Simulation summary

| compound | space group | system | functional | remark | result |
|---|---|---|---|---|---|
| InBAsBi | R3m | (11-20) face, 6.2 Å slab | PBE | - | mean NN distance 2.283 Å; distance between the top and bottom atomic planes of the slab 4.803 Å; closest atom–atom distance 1.996 Å |
| BiSbSTe2 | R3m | two-dimensional crystal, N = 2 layers | PBE+D3(BJ) | - | mean NN distance 2.928 Å; thickness t measured between outermost atomic centres 16.96 Å; average layer spacing d_avg 9.730 Å |
| VTiTe4 | P2/m | two-dimensional crystal, N = 2 layers | PBE+D3(BJ) | - | mean NN distance 2.711 Å; thickness t measured between outermost atomic centres 9.980 Å; average layer spacing d_avg 6.448 Å |
| ZrGeO4 | - | (001) film, about 11 Å thick, with Se for the outermost O | PBE | - | mean NN distance 1.960 Å; thickness t measured between outermost atomic centres 11.57 Å; distance from a substituent to the closest unsubstituted atom of the slab 2.340 Å |
| Co2Rh | Immm | (001) face, 7.7 Å slab | PBEsol | - | mean NN distance 2.448 Å; distance between the top and bottom atomic planes of the slab 6.094 Å; closest atom–atom distance 2.439 Å |
| Pd2SeTe | P-6m2 | (11-20) face, 6.1 Å slab | PBE | - | mean NN distance 2.608 Å; distance between the top and bottom atomic planes of the slab 4.037 Å; closest atom–atom distance 2.573 Å |
| Zn2CaSb2 | P-3m1 | (10-11) face, 3.5 Å slab | PBE | - | mean NN distance 2.787 Å; distance between the top and bottom atomic planes of the slab 0.952 Å; closest atom–atom distance 2.681 Å |
| Ni3S2 | R32 | (0001) surface, 4.7 Å film | PBEsol | - | mean NN distance 2.165 Å; distance between the top and bottom atomic planes of the slab 3.784 Å; closest atom–atom distance 2.154 Å |
| silica | - | film, in (110) orientation,, thickness ≈ 12 Å, S substituted for the outermost O | LDA | - | mean NN distance 1.634 Å; thickness t measured between outermost atomic centres 12.52 Å; distance from a substituent to the closest unsubstituted atom of the slab 1.932 Å |
| Sb2S3 | C2/m | sheet, 2 layers | PBE+D3(BJ) | - | mean NN distance 2.508 Å; thickness t measured between outermost atomic centres 15.62 Å; average layer spacing d_avg 9.007 Å |
| TiTaSi2 | Pmc21 | (010) face, 5.0 Å slab | PBEsol | - | mean NN distance 2.485 Å; distance between the top and bottom atomic planes of the slab 4.393 Å; closest atom–atom distance 2.397 Å |
| ZnBi | Pbca | (001) surface, 4.1 Å film | LDA | - | mean NN distance 2.551 Å; distance between the top and bottom atomic planes of the slab 2.310 Å; closest atom–atom distance 2.482 Å |
| Cu5Ni | P4/mmm | (110) face, 5.3 Å slab | PBEsol | - | mean NN distance 2.461 Å; distance between the top and bottom atomic planes of the slab 3.506 Å; closest atom–atom distance 2.423 Å |
| BeZnO2 | I-42d | (110) surface, 7.6 Å film | PBE | - | mean NN distance 1.691 Å; distance between the top and bottom atomic planes of the slab 6.431 Å; closest atom–atom distance 1.539 Å |
| silver indium selenide | P4/nmm | (100) face, 5.9 Å slab | PBEsol | - | mean NN distance 2.666 Å; distance between the top and bottom atomic planes of the slab 4.077 Å; closest atom–atom distance 2.570 Å |
| Heusler VMn2Al | Fm-3m | (110) surface, 4.1 Å film | PBE | doubtful | mean NN distance 2.404 Å; distance between the top and bottom atomic planes of the slab 2.746 Å; closest atom–atom distance 2.360 Å |